## TiW(110) (Fd-3m) [bcc (110)]/ZrSe3(001) (P21/m) stack
r²SCAN+rVV10 results
shortest distance across: 2.43 Å
interface dipole: -0.18 eV

## CoGe(110) (C2/m)/InSiTe3(0001) (P-31m) stack
r²SCAN+rVV10 results
shortest distance across: 2.19 Å
interface dipole: 0.29 eV

## CdSe(000-1) contacted by W
r²SCAN with HSE06 band edges results
remark: this method failed a lab check: a barrier's change between two contacts on one III–V crystal; this method failed a lab check: a barrier's change between two nitrides or other such compounds on Si or Ge
electron barrier: 0.47 eV
hole barrier: 0.95 eV

## Pnma ZrGe(010) on Fm-3m GeTe(110)
r²SCAN+rVV10 with HSE06 band edges results
remark: this method failed a lab check: a barrier's change between two metals on one substrate
electron barrier: 0.33 eV
hole barrier: -0.05 eV

## LaSi on InP(001)
r²SCAN with HSE06 band edges results
remark: this method failed a lab check: a barrier's change between two contacts on one III–V crystal; this method failed a lab check: a barrier's change between two nitrides or other such compounds on Si or Ge
electron barrier: 0.48 eV
hole barrier: 0.85 eV

## MgF2(110) (P42/mnm)/graphene stack
r²SCAN+rVV10 results
remark: this method missed its lab check
static permittivity of the film along the normal: 5.39

## film of Ir(001) on RuB2(210)
r²SCAN+rVV10 results
work of separation: 4.44 J/m²
work of adhesion (at most twice the metal's surface energy): 4.44 J/m²
contact angle: 76 degrees
spacing: 1.23 Å

## NbAs(001) (I41md) on a Si2CN4(100) (Aea2) substrate
r²SCAN+rVV10 with HSE06 band edges results
remark: this method failed a lab check: a barrier's change between two metals on one substrate
electron barrier: 2.99 eV
hole barrier: 2.78 eV

## VFeSb(110) (F-43m) on a ZrO2(110) (Pca21) substrate
r²SCAN+rVV10 with HSE06 band edges results
valence offset (film less substrate): 3.38 eV
conduction offset (film less substrate): -0.68 eV

## Ga2AsSb(001) contacted by Ru
r2SCAN results
interface energy: 0.90 J/m²

## Sb(0001) on MgSiN2(010) (β-NaFeO2 structure)
r²SCAN+rVV10 results
spacing: 2.55 Å

## Cmcm YSi(001) on Fd-3m NdMg2(111)
r²SCAN+rVV10 results
work of separation: 1.80 J/m²
shortest distance across: 2.83 Å
contact potential: 0.02 eV